Simulation summary

[r2SCAN+rVV10] Pr5As2O10Cl (space group C2/m): modulus of rigidity = 41 GPa, Young's modulus = 107 GPa
[r2SCAN] ScV₂Ge (space group No. 123): largest atom-resolved magnetic moment = 1.95 μB, J_s = 0.00 T, unsigned degree of spin polarisation at E_F = 0.00 %, lowest energy among non-FM spin configurations, referenced to FM = -201 meV per magnetic atom